Calculated properties

[the RPA on the rivals' mixture (on r²SCAN's orbitals)] La2Zr4Ti2N9 in No. 12: E_RPA(compound) − E_RPA(competing phases) = 120 meV/atom
[the RPA on the rivals' mixture (on r²SCAN's orbitals)] IrSb in P63/mmc: E_RPA(compound) − E_RPA(competing phases) = 103 meV/atom
[the RPA on the rivals' mixture (on r²SCAN's orbitals)] Zr2Si2AsTe in No. 129: E_RPA(compound) − E_RPA(competing phases) = 32 meV/atom
[the RPA on the rivals' mixture (on r²SCAN's orbitals)] AcB2C in No. 166: E_RPA(compound) − E_RPA(competing phases) = 71 meV/atom
[the RPA on the rivals' mixture (on r²SCAN's orbitals)] HoRh2P2 in No. 139: E_RPA(compound) − E_RPA(competing phases) = 46 meV/atom
[the RPA on the rivals' mixture (on r²SCAN's orbitals)] MgZn3O4 in No. 160: E_RPA(compound) − E_RPA(competing phases) = 40 meV/atom
[the RPA on the rivals' mixture (on r²SCAN's orbitals)] ScHf2TaC4 in No. 123: E_RPA(compound) − E_RPA(competing phases) = 67 meV/atom
[the RPA on the rivals' mixture (on r²SCAN's orbitals)] Ce2BiO6 in No. 139: E_RPA(compound) − E_RPA(competing phases) = 97 meV/atom
[the RPA on the rivals' mixture (on r²SCAN's orbitals)] Ni3CdB2 in No. 12: E_RPA(compound) − E_RPA(competing phases) = 35 meV/atom
[the RPA on the rivals' mixture (on r²SCAN's orbitals)] Pd3Al4Ge in No. 160: E_RPA(compound) − E_RPA(competing phases) = 76 meV/atom
[the RPA on the rivals' mixture (on r²SCAN's orbitals)] Ta6In3C4 in No. 187: E_RPA(compound) − E_RPA(competing phases) = 31 meV/atom
[the RPA on the rivals' mixture (on r²SCAN's orbitals)] YZr2VO8 in No. 121: E_RPA(compound) − E_RPA(competing phases) = 61 meV/atom